Simulation summary

| Compound | Space group | System | Functional | Remark | Result |
|---|---|---|---|---|---|
| amorphous Al2O3 surface bearing 7.2 OH groups per nm² | - | reaction O-H* + Ru(tmm)(CO)3 → O-Ru(CO)3(tmm·H)* (Ru(tmm)(CO)3 = tricarbonyl(trimethylenemethane)ruthenium) at a full inhibitor layer of acetylacetone (enol) (bound by Hacac + OH* → C5H7O2* + H2O; 3.6 per nm²), lateral cell area 1.11 nm², under 10 Pa of gas | transition-state theory on optB88-vdW//r2SCAN+rVV10 | not checked against measurements; a higher saddle may lie on the way; a surface atom is drawn up, over an unknown barrier; an unconfirmed saddle; one patch of a glass that a learned potential made; the slab has a lower form; with estimated vibrations | log10 of the first-order rate constant for reaction of the adsorbed species, in s⁻¹, at 250 °C -10.5 |
| SiH2F2* → SiHF2* + H* step on the Si-terminated IrSi(011) slab (axes b < a < c) | - | - | harmonic transition-state theory on optB88-vdW//rev-vdW-DF2 | the same calculation in rev-vdW-DF2 missed its lab check on barriers; the path may rise further; only an estimate, as no saddle converged; further bonds break past the saddle | 200 °C forward rate constant, log10(k/s⁻¹) 10.5; 300 °C forward rate constant, log10(k/s⁻¹) 10.7; 400 °C forward rate constant, log10(k/s⁻¹) 10.9; log10(k_rev/s⁻¹) at 300 °C, per site at unit coverages 0.2; log10 of the reactive sticking coefficient at 300 °C -1.8 |
| oxidation of the Si-Si bond in the silicon cluster model Si(OH)3-SiH3 by HOCl in aqueous solution | - | single-step oxidation in 1 M etchant, 3 extra water molecules treated explicitly | ωB97M-V/C-PCM//B3LYP-D4 | this method missed its lab check | overall free-energy barrier ΔG‡ (25 °C, largest climb from the reactants or any earlier minimum) 78.6 kJ/mol; per-bond log10 TST rate (rate in s⁻¹) for 1 M etchant at T = 25 °C -1.0 |
| layered hexagonal (held flat) GaN with B on 2.08% of the cation sites | - | stress-free, one quasi-random Ga47BN48 cell | r2SCAN+rVV10 | - | cell volume divided by the number of cation sites 22.19 Å³; c/a 1.457 |
| gaseous TiBr3 | - | 10 Pa in a N2 background of 100 Pa | unimolecular rate theory on PBE0-D3(BJ) | the same calculation in ωB97M-V missed its lab check on main-group rates | log k upper limit (base 10, k in s⁻¹) for total one-step unimolecular decomposition at 100 °C -36.0; log k upper limit (base 10, k in s⁻¹) for total one-step unimolecular decomposition at 200 °C -25.7; log k upper limit (base 10, k in s⁻¹) for total one-step unimolecular decomposition at 300 °C -19.2; log k upper limit (base 10, k in s⁻¹) for total one-step unimolecular decomposition at 400 °C -14.6 |
| bare h-La2O3(0001) | - | surface O atom (bonded to H and 3 La; donating an H bond to O; 0.4 Å above the adsorbate-free surface's top heavy atom) beside reacted MeOH (split into CH3O (on La) and H (on La and O)), adsorbed at an areal density of 0.83/nm² | r2SCAN ΔSCF on r2SCAN+rVV10 geometries | its lab check passed, but had no case like this; other products may be lower; a little less sure, as it converged slowly | O 1s core ionization energy (relative to the vacuum level of the surface with no adsorbate, calibrated using one experimental peak) 535.29 eV |
| amorphous SiCN:H with a hydrogen content of 39 at.% (simulation cell Si36N22C28H54) | - | one H2O molecule, at the migration bottleneck of one glass model, centred 2 Å from the nearest atom before gas insertion, tightest contact 1.92 Å from guest H to host H | r2SCAN on r2SCAN+rVV10 geometries | not checked against measurements; the glass is a bond-switching model; for the intact gas, which may also react with the glass | ETS − E_gas for permeation (TS: highest point of the easiest path through the glass, gas: free-gas reference state) -0.03 eV; diffusion activation energy ED (maximum along the most favourable pathway through the glass, measured from the most stable site) 0.29 eV |
| hexagonal WC (tungsten carbide) | P-6m2 | substitutional Ag impurity at the C site (Ag_C), rich conditions defined by equilibrium with the elemental solids or by vacancy formation energies falling to zero, other intermetallic or compound phases disregarded | optB86b-vdW on r2SCAN geometries | not checked against measurements | dissolution energy of Ag from bulk Ag (W-rich) 9.46 eV; dissolution energy of Ag from bulk Ag (C-rich) 9.95 eV |
| the reaction CH2N* → CH2* + N* on Si-terminated TiSi(210) (axes b < c < a) | - | - | harmonic transition-state theory on optB88-vdW//rev-vdW-DF2 | the same calculation in rev-vdW-DF2 missed its lab check on barriers | 200 °C forward rate constant, log10(k/s⁻¹) -2.6; 300 °C forward rate constant, log10(k/s⁻¹) 0.2; 400 °C forward rate constant, log10(k/s⁻¹) 2.1; log10(k_rev/s⁻¹) at 300 °C, per site at unit coverages -4.0 |
| cyclo[C(CH2CH3)(O)CCHCHCHCH]* + * → cyclo[C(CH2CH3)(O)CCCHCHCH]* + H* over Mo(321) | - | - | harmonic transition-state theory on optB88-vdW//rev-vdW-DF2 | the same calculation in rev-vdW-DF2 missed its lab check on barriers | 200 °C forward rate constant, log10(k/s⁻¹) 6.9; 300 °C forward rate constant, log10(k/s⁻¹) 8.1; 400 °C forward rate constant, log10(k/s⁻¹) 9.0; log10(k_rev/s⁻¹) at 300 °C, per site at unit coverages 0.4 |
| the gas-phase reaction GaBr3(CO) → GaBr3 + CO | - | - | ωB97M-V//PBE0-D3(BJ) | this method missed its lab check | ΔH_diss(298 K) of the bond 22.1 kJ/mol; G(products) − G(reactants) at 298 K and 1 bar -17 kJ/mol; G(products) − G(reactants) at 500 K and 1 bar -45 kJ/mol; G(products) − G(reactants) at 700 K and 1 bar -72 kJ/mol |
| wurtzite GaN | P63mc | Li on Ga's site, charge +1, spin 3/2, about Cs symmetry, nucleus: Li with 4 N at 1.95 to 2.20 Å, part of the defect, 2.13 Å from the atom with the most spin | HSE06 hybrid DFT | a lower, rearranged state exists; the ground state is unsure | integrated p spin density inside the atomic PAW sphere 0.015 electrons |
| cubic Al3Sc intermetallic | Pm-3m | random distribution of Sc on the Al sublattice, 8% of Al sites, equivalent to 5.8 per 100 total lattice sites, no thermal vibrations, isotropic average | LDA + Kubo-Greenwood on PBEsol geometries | not checked against measurements | residual resistivity ρ0 90.1 μΩ cm; ratio of residual resistivity ρ0 to defect content 16 μΩ cm per % of sites |
| SiCl4 adsorbed on bare AlN(10-10) | - | coverage 1.08 per nm², reacted: split into SiCl3 (on Al and N) and Cl (on Al), 1 Si-Cl bond opened | HSE06-D3//r2SCAN+rVV10 | not checked against measurements; other products may be lower | reaction energy for chemisorption from the gas, with reaction at the surface (negative = exothermic) -3.96 eV |
| vapor-phase ligand metathesis of SiHCl3 with AlH(CH3)2 giving SiH2Cl2 and Al(CH3)2Cl | - | - | transition-state theory with Eckart tunneling on PBE0-D3(BJ)//ωB97X-D3(BJ) | not checked against measurements; overstated, as the saddle lies below the reactants | log10 k at 100 °C (high-pressure limit, k in cm³ molecule⁻¹ s⁻¹) -13.7; log10 k at 200 °C (high-pressure limit, k in cm³ molecule⁻¹ s⁻¹) -13.9; log10 k at 300 °C (high-pressure limit, k in cm³ molecule⁻¹ s⁻¹) -14.1; log10 k at 400 °C (high-pressure limit, k in cm³ molecule⁻¹ s⁻¹) -14.2 |
| Ti(CH3C(CH2)CH3)F3 adsorbed on Al-terminated γ-TiAl(110) | - | - | rev-vdW-DF2 | - | shortest adsorbate-to-substrate Ti–Al bond distance 2.72 Å; shortest Ti-Ti bond length at the adsorbate/surface interface 2.91 Å; shortest adsorbate-to-substrate C–Al bond distance 2.20 Å; shortest adsorbate-to-substrate F–Al bond distance 1.83 Å; longest Ti-C bond length in the adsorbate 2.38 Å; length of the longest C-C bond within the adsorbed species 1.52 Å |
| OBO(ads) → BO(ads) + O(ads) on the Ir(111) surface | - | - | harmonic transition-state theory on rev-vdW-DF2 | this method missed its lab check on barriers | 200 °C forward rate constant, log10(k/s⁻¹) -3.1; 300 °C forward rate constant, log10(k/s⁻¹) -0.3; 400 °C forward rate constant, log10(k/s⁻¹) 1.6; log10(k_rev/s⁻¹) at 300 °C, per site at unit coverages 4.1 |
| amorphous HfO2 with 6.7 OH per nm² | - | reaction [C4H12NSi]* + Ru(tmm)(CO)3 → [C4H12NSi]Ru(tmm)(CO)2* + CO (Ru(tmm)(CO)3 = tricarbonyl(trimethylenemethane)ruthenium) at a full inhibitor layer of bis(dimethylamino)dimethylsilane (bound by SiMe2(NMe2)2 + H* → SiC4H12N* + C2H7N; 1.7 per nm²), 1.19 nm² cell, gas at 10 Pa | transition-state theory on rev-vdW-DF2//r2SCAN+rVV10 | not checked against measurements; an unconfirmed saddle; one patch of a glass that a learned potential made; with estimated vibrations | log10 of the first-order rate constant for reaction of the adsorbed species, in s⁻¹, at 250 °C -6.6 |
| an isolated pair of neutral He and Ta atoms | - | lowest electronic state found, spin-unrestricted | scalar-relativistic r2SCAN | - | ⟨S^2⟩ at 0.8 Å separation 3.77; ⟨S^2⟩ at 0.9 Å separation 3.77; ⟨S^2⟩ at 1 Å separation 3.77; ⟨S^2⟩ at 1.1 Å separation 3.77; ⟨S^2⟩ at 1.2 Å separation 3.77; ⟨S^2⟩ at 1.3 Å separation 3.77 |
| reaction RuO(OH)2(g) + e⁻ → Ru(OH)2⁻(g) + O(g) | - | - | r2SCAN-D4//ωB97X-D3(BJ) | not checked against measurements; a ground state's spin is unsure | thermochemical reaction threshold ΔE(0 K) 3.70 eV |
| Hf-site Ga near the a-HfO2/a-InGaZn4O7 interface | - | 0.7 Å from interface 1 in a-HfO2, coordinated by 5 O | HSE06 hybrid DFT | one site in one model; a metastable level; the glass itself may hold the carrier; this method missed its lab check; includes rebonding | offset ΔQ of the potential energy minima in the configuration coordinate diagram, +1/0 6.0 amu^½ Å |
| gaseous TiCpCl2 | - | - | ωB97M-V//ωB97X-D3(BJ) | - | ground-state spin multiplicity 2 |
| monolayer WSe2 capped with amorphous Al2O3 | - | O atom (bonded to 1 H at 0.97 Å and 2 Al at 1.84 to 1.96 Å; 1.3 Å into the amorphous Al2O3 from the interface) in a stack | PBEsol ΔSCF on HSE06+D3(BJ) geometries | atoms' shifts narrowly missed their lab check; one small model of the interface | O 1s core-level shift with respect to the mean binding energy in the a-Al2O3 interior 1.31 eV; initial-state O 1s core-level shift with respect to the average line position inside the a-Al2O3 1.18 eV; core-hole screening contribution to the O 1s shift with respect to the average line in the interior of the amorphous Al2O3 0.13 eV |
| α-cristobalite SiO2(101) with 4.9 single silanols per nm² | - | reaction O-SiH2(NHtBu)* + H2O + H2O → O-SiH2(OH)* + tBuNH2 + H2O (co-reactant's ligand exchange; following O-H* + SiH2(NHtBu)2 → O-SiH2(NHtBu)* + tBuNH2; the grafted Si is bonded to one O of the surface), 1.63 nm² cell | r2SCAN+rVV10 | - | d(Si-O) of the new bond, product 1.64 Å |